DFT results

1. SiC (F-43m), C vacancy at the Si core of the Lomer edge dislocation, Burgers vector 1/2⟨110⟩, line along ⟨110⟩, glide plane (001), core structure: 5/7 ring, one defect per 12.3 Å of line: HSE06 on r²SCAN geometries (remark: the same calculation in r2SCAN missed its lab check in Si; the crystal between the cell's cores is strongly sheared) binding energy to the dislocation (positive if they attract, Fermi level 0.34 eV above the valence band) 1.54 eV, binding energy to the dislocation (positive if they attract, Fermi level 2.18 eV above the valence band) 2.27 eV
2. Mo (Im-3m), interstitial C at the 1/2⟨111⟩ edge dislocation, Burgers vector 1/2⟨111⟩, line along ⟨112⟩, glide plane (110), one defect per 7.7 Å of line: r²SCAN on PBEsol geometries (remark: this method missed its lab check in other metals) binding energy to the dislocation (positive if they attract) 1.69 eV
3. Ge (Fd-3m), Ga on Ge's site at the perfect screw dislocation, Burgers vector 1/2⟨110⟩, line along ⟨110⟩, core structure: glide set, reconstructed with a double period, one defect per 16.1 Å of line: dielectric-dependent r²SCAN hybrid on r²SCAN geometries (remark: the same calculation in r2SCAN missed its lab check in Si; an electronic state is unsure) binding energy to the dislocation (positive if they attract, charge -1) 0.15 eV
4. Ru (P63/mmc), Y_Ru at an edge ⟨a⟩ dislocation with a prismatic glide plane, slip vector 1/3⟨11-20⟩, slip plane (1-100), dislocation line parallel to [0001], linear defect density 1 per 8.5 Å: r²SCAN on PBEsol geometries (remark: this method missed its lab check in other metals) binding energy to the dislocation (positive if they attract) 3.63 eV